Calculated properties

Task: estimate the PBEsol result for monoclinic SiGe$_{4}$C$_{7}$ [Cm].
Answer: electronic DOS in a window of about ±0.4 eV centered on the Fermi energy 0.157 states/eV per atom

Q: What does revPBE give for monoclinic TiZrSi$_{4}$ [Pm]?
A: The electronic DOS in a window of about ±0.4 eV centered on the Fermi energy is 0.278 states/eV per atom.

Task: estimate the PBE+D3(BJ) result for a neutral tungsten interstitial in trigonal WNbSSe$_{3}$ [P3m1] (24-atom host supercell) (remark: doubtful).
Answer: electronic DOS in a window of about ±0.4 eV centered on the Fermi energy 0.342 states/eV per atom

Task: estimate the PBE+D3(BJ) result for a neutral selenium-site vacancy (site 1 of 3) in trigonal MoNbSSe$_{3}$ [P3m1] (24-atom host supercell).
Answer: electronic DOS in a window of about ±0.4 eV centered on the Fermi energy 0.290 states/eV per atom

Task: estimate the RPBE result for Ti substituting for W in W2C [P-31m] (16.7% Ti).
Answer: electronic DOS in a window of about ±0.4 eV centered on the Fermi energy 0.442 states/eV per atom

Q: What does PBE give for orthorhombic PtHfSi$_{2}$ [Pmc2$_{1}$] (at a (010) biaxial strain of -1.2%, indices referred to the ordered structure's axes) (remark: doubtful: the average over energy may be far from the value at the Fermi level itself, and can even change the other way)?
A: The electronic DOS in a window of about ±0.4 eV centered on the Fermi energy is 0.456 states/eV per atom.

Q: What does PBEsol give for tetragonal In$_{8}$AgNi$_{3}$ [P422]?
A: The electronic DOS in a window of about ±0.4 eV centered on the Fermi energy is 0.503 states/eV per atom.

Task: estimate the PBEsol result for hexagonal InFe$_{2}$Sb [P-6m2].
Answer: electronic DOS in a window of about ±0.4 eV centered on the Fermi energy 0.851 states/eV per atom, degree of spin polarisation around E$_{F}$ -30.08 % and maximum atom-resolved spin moment 2.063 Bohr magnetons

Q: What does r2SCAN give for face-centered cubic Al?
A: The electronic DOS in a window of about ±0.4 eV centered on the Fermi energy is 0.379 states/eV per atom.

Q: What does LDA give for neutral interstitial nitrogen in rock-salt NbC (54-atom host supercell)?
A: The electronic DOS in a window of about ±0.4 eV centered on the Fermi energy is 0.355 states/eV per atom.

Task: estimate the PBE result for neutral interstitial hydrogen in trigonal Si$_{2}$CGe [P3m1] (32-atom host supercell).
Answer: electronic DOS in a window of about ±0.4 eV centered on the Fermi energy 0.147 states/eV per atom

Q: What does r2SCAN give for a neutral molybdenum-site vacancy in gamma-MoC [P-6m2] (36-atom host supercell)?
A: The electronic DOS in a window of about ±0.4 eV centered on the Fermi energy is 0.280 states/eV per atom.

Q: What does PBE give for a neutral Pb vacancy in TaPbS2 [P63/mmc] (32-atom cell) (remark: doubtful)?
A: The electronic DOS in a window of about ±0.4 eV centered on the Fermi energy is 0.376 states/eV per atom.

Q: What does PBE give for sulfur incorporated on the phosphorus sublattice in WC-type MoP (25% S-doped)?
A: The electronic DOS in a window of about ±0.4 eV centered on the Fermi energy is 0.410 states/eV per atom.

Q: What does LDA give for Si5C [I-4m2]?
A: The electronic DOS in a window of about ±0.4 eV centered on the Fermi energy is 0.080 states/eV per atom.

Q: What does PW91 give for L12-ordered Au$_{3}$Ag?
A: The electronic DOS in a window of about ±0.4 eV centered on the Fermi energy is 0.281 states/eV per atom, the shear modulus (VRH average) is 23.05 GPa, the Hill Young's modulus E$_{H}$ is 64.92 GPa and the ΔE$_{mix}$ vs. Fm-3m Ag and Fm-3m Au is -43.68 meV per atom.

Task: estimate the PBE result for hexagonal WN [P6$_{3}$/mmc].
Answer: electronic DOS in a window of about ±0.4 eV centered on the Fermi energy 0.341 states/eV per atom

Task: estimate the WC result for monoclinic PdNi$_{2}$Sb$_{4}$ [C2/m].
Answer: electronic DOS in a window of about ±0.4 eV centered on the Fermi energy 0.525 states/eV per atom and alloy formation enthalpy from the C2/m parent compounds Ni$_{3}$Sb$_{4}$ and Pd$_{3}$Sb$_{4}$ 10.87 meV per atom

Task: estimate the PW91 result for a neutral boron-site vacancy in tetragonal LaB$_{4}$C$_{2}$ [P4/mmm] (28-atom host supercell).
Answer: electronic DOS in a window of about ±0.4 eV centered on the Fermi energy 0.254 states/eV per atom

Task: estimate the PBE result for a neutral Te-on-Bi antisite in CuBiOTe [P4/nmm] (32-atom cell).
Answer: electronic DOS in a window of about ±0.4 eV centered on the Fermi energy 0.192 states/eV per atom

Q: What does r2SCAN give for a neutral lead-site vacancy in tetragonal PbCdTi$_{2}$ [I4/mmm] (32-atom host supercell)?
A: The electronic DOS in a window of about ±0.4 eV centered on the Fermi energy is 0.909 states/eV per atom.

Task: estimate the LDA result for orthorhombic SnCuNi$_{2}$ [Amm2].
Answer: electronic DOS in a window of about ±0.4 eV centered on the Fermi energy 0.624 states/eV per atom

Task: estimate the PBEsol result for a neutral carbon-site vacancy (site 3 of 5) in rhombohedral ZrHfAl$_{4}$C$_{5}$ [R3m] (33-atom host supercell).
Answer: electronic DOS in a window of about ±0.4 eV centered on the Fermi energy 0.178 states/eV per atom

Q: What does r2SCAN give for cesium incorporated on the barium sublattice in tetragonal RuZrBa$_{2}$O$_{6}$ [P4/mmm] (1 in every 8 substituted)?
A: The electronic DOS in a window of about ±0.4 eV centered on the Fermi energy is 0.194 states/eV per atom, the degree of spin polarisation around E$_{F}$ is -67.64 % and the maximum atom-resolved spin moment is 1.359 Bohr magnetons.

Q: What does PBE give for phosphorus incorporated on the carbon sublattice (3-fold site) in rhombohedral WSiC$_{2}$ [R3m] (12.5% P-doped)?
A: The electronic DOS in a window of about ±0.4 eV centered on the Fermi energy is 0.447 states/eV per atom.

Q: What does rev-vdW-DF2 give for arsenic incorporated on the tellurium sublattice in rhombohedral B$_{2}$CTe [R3m] (14.3% As-doped)?
A: The electronic DOS in a window of about ±0.4 eV centered on the Fermi energy is 0.175 states/eV per atom.

Q: What does r2SCAN give for tantalum incorporated on the niobium sublattice in trigonal NbSi$_{2}$ [P3$_{1}$12] (1 in every 9 substituted)?
A: The electronic DOS in a window of about ±0.4 eV centered on the Fermi energy is 0.305 states/eV per atom.

Task: estimate the GFN1-xTB (tight binding) result for cubic Ti$_{2}$NaO$_{4}$ [Fd-3m].
Answer: electronic DOS in a window of about ±0.4 eV centered on the Fermi energy 0.563 states/eV per atom

Q: What does LDA give for rhombohedral Sn$_{3}$Si$_{5}$ [R3m] (+1.6% biaxial strain in the (0001) plane)?
A: The electronic DOS in a window of about ±0.4 eV centered on the Fermi energy is 0.070 states/eV per atom.

Q: What does PBEsol give for sulfur incorporated on the nitrogen sublattice (site 2 of 4) in trigonal MoWN$_{2}$ [P3m1] (1 in every 16 substituted)?
A: The electronic DOS in a window of about ±0.4 eV centered on the Fermi energy is 0.429 states/eV per atom.

Q: What does PBE give for Mo3Al2C [P4132]?
A: The electronic DOS in a window of about ±0.4 eV centered on the Fermi energy is 0.659 states/eV per atom.

Q: What does PBE give for carbon incorporated on the nitrogen sublattice in tetragonal MoTaN [P4/nmm] (1 in every 8 substituted)?
A: The electronic DOS in a window of about ±0.4 eV centered on the Fermi energy is 0.286 states/eV per atom.